Simulation summary

The (11-20) surface of delafossite CuAlO2 in R-3m (7.1 Å film) was studied in r²SCAN-L, where its ionisation energy equals 4.60 eV.